r²SCAN predicts that an extra Ni atom in amorphous MgSiO3 (charge +2, mean over cells' lowest sites) (remark: a learned potential made the glass) has a Bader charge of Ni of 1.26 e and a net spin moment of 2 μB.
r²SCAN gives interstitial Ni in amorphous ZnSnO3 (charge +2, mean over cells' lowest sites) (remark: a learned potential made the glass) a Bader charge of Ni of 1.27 e and a net spin moment of 2 μB.